Calculated properties

L10 NiZn(110) slab (space group P4/mmm), 9.6 Å thick film by WC (remark: doubtful: it includes the strain energy of another functional's geometry) → specific surface energy 1.9 J/m2
AgAlCl4 (space group C2/m), sheet, 4 layers by DFT-LDA → E_vac − E_CBM 4.0 eV
Li5Mg (space group P-62m) by GGA-PBE → cell volume per atom 20 A^3/atom
ordered Sn0.5Ge0.5O2 (space group P2/c), V_{Ge}[0] defect, calculated in a cell of 24 atoms by DFT-LDA → total spin moment m_s of the cell 4 μ_B, largest local magnetic moment (spin contribution) 0.776 μ_B
Sn3Hf3S6Te5Se (space group P31m) by PBE+D3(BJ) → DOS near E_F (about ±0.4 eV) 0.210 states/eV per atom, mixing energy relative to SnHfS2Se2 and SnHfS2Te2 in the P3m1 structure 3.825 meV atom⁻¹
ordered Mg0.25Cd0.75O (space group Pm-3m) by HSE (remark: doubtful: the step to a band edge, which was taken from another method's bands, may not hold here) → calculated energy band gap 1.2 eV
SrZnPF (space group P4/nmm), Ge_{P} defect, 1 out of 8 by GGA-PBEsol → a-axis length 3.981 Å, lattice parameter c 9.020 Å, average distance from the impurity site to the 4 nearest atoms 2.532 Å, per-atom volume change ΔV/V_0 0.923 %
LaAuSn (space group P63mc), Li_{Au} defect, doped with 25% lithium and biaxially strained by +1.2% in the (0001) plane by GGA-PBE → DOS near E_F (about ±0.4 eV) 0.227 states/eV per atom
Zr4PtZn (space group C2/m), (100) surface, 21.4 Å film by GGA-PBE → DOS near E_F (about ±0.2 eV) 1.006 states/eV per atom
Si5Ge3 (space group P-43m) by Tersoff (force field) → cell volume per atom 21 A^3/atom
MoRuAl4 (space group Cmmm) by GGA-PBE → Debye characteristic temperature from elastic data 365.6 K
ordered Ba1.5Sr0.5Bi(100) slab (space group Immm), 10.6 Å thick film by GGA-PBE → specific surface energy 0.3 J/m2
RuNiAl3 (space group I4mm), (100) surface, 9.2 Å film by GGA-PBEsol → WF 4.1 eV
In4Al2B2Sb3As5 (space group Amm2) by r²SCAN (remark: doubtful: the gap is so narrow that the bands may be crossed or inverted) → calculated energy band gap 0.1 eV
Ga2SeS (space group P-6m2), Cd substituting for Ga (next to 1 Ga and 3 Se), 1 in 16 by BLYP+D3 (remark: doubtful: the moment doesn't fit the electron count, so bands are partly filled on this k-mesh) → total spin moment m_s of the cell 0.521 μ_B, largest local magnetic moment (spin contribution) 0.044 μ_B
Ge2N2O (space group Cc), (010) surface, 10.8 Å film by GGA-PBE (remark: doubtful: it includes the strain energy of another functional's geometry) → specific surface energy 1.4 J/m2
β-Nb2N (space group P-31m) by GGA-PBE → cell volume per atom 14 A^3/atom
Cs2GeCl6 (cesium hexachlorogermanate) (space group Fm-3m), V_{Ge}[0] defect, calculated in a cell of 36 atoms by HSE → calculated largest energy gap near the Fermi level 2.200 eV, calculated energy gap between occupied and unoccupied states 2.200 eV
MoP (space group P-6m2), (11-20) surface, 6.4 Å film by r²SCAN → DOS near E_F (about ±0.2 eV) 0.682 states/eV per atom
OsFeNi6 (space group C2/m), Fe_{Os}[0] defect, 32-atom cell, μ_i = μ_i(pure element) by GGA-PBE → defect formation energy -0.7 eV
ordered In0.75Ga0.25Te0.25Se0.75 (space group P3m1), S_{Te} defect, 1 out of 4 by PBE+D3(BJ) → substitutional energy -0.9 eV
ordered Sc0.5In0.5N(110) slab (space group P4/mmm), 9.1 Å thick film by DFT-LDA → ionisation energy 4.2 eV
LiAsSe2(110) slab (space group C2/m), 10.8 Å thick film by r²SCAN → E_vac − E_CBM 4.6 eV
TiVO4 (space group Cm) by DFT-LDA → total magnetic moment per atom 0.2 Bohr magnetons per atom
hexagonal chromium disilicide(0001) slab, 12.6 Å thick film by r²SCAN (remark: doubtful) → WF 4.2 eV [measured: CrSi2 (P6222): work function = 3.78 eV]
B1 manganese(II) oxide(001) slab, 6.7 Å thick film by GGA-PBE (remark: not the ground state) → calculated energy band gap 0.0 eV [measured: bulk MnO (Fm-3m): band gap = 3.7 eV]
WGeSi(100) slab (space group I4mm), 4.9 Å thick film by GGA-PBEsol → WF 4.9 eV
Co2PtAl(100) slab (space group I4/mmm), 7.3 Å thick film by GGA-PBEsol → specific surface energy 2.4 J/m2
PbF2 (lead(II) fluoride) (space group P41212), (001) face, 8.0 Å thick film by r2SCAN+D3(BJ) → E_vac − E_CBM 1.8 eV
CdSe (space group Fm-3m), (110) surface, 16.0 Å film by RPBE (remark: doubtful) → WF 4.8 eV
Sc2SeTe2, V_{Te}[0] defect (6-fold site) in a sheet, calculated in a cell of 35 atoms by HSE03 → calculated largest energy gap near the Fermi level 0.889 eV, calculated energy gap between occupied and unoccupied states 0.659 eV
Li4La2TlIn (space group R-3m) by GGA-PBE → DOS near E_F (about ±0.4 eV) 0.378 states/eV per atom